a calculation of effective masses (r2SCAN on HSE06's structure, without spin-orbit coupling) gives BaSrBiTaO6 (R3) a ⟨m_h*⟩ (r²SCAN) of 0.62 m0, an electron effective mass for density of states calculations of 2.12 m0, a minimum directional electron effective mass of 0.71 m0, a heaviest principal electron mass of 0.80 m0, an energy separation to the next conduction band at the CBM of 0.58 eV and a hole DOS mass of 1.48 m0.
a calculation of effective masses (r2SCAN on HSE06's structure, without spin-orbit coupling) gives rock salt MgSe (Fm-3m) a ⟨m_h*⟩ (r²SCAN) of 0.83 m0, an electron effective mass for density of states calculations of 0.66 m0, a minimum directional electron effective mass of 0.31 m0, a heaviest principal electron mass of 0.31 m0, an energy separation to the next conduction band at the CBM of 2.06 eV and a hole DOS mass of 3.61 m0.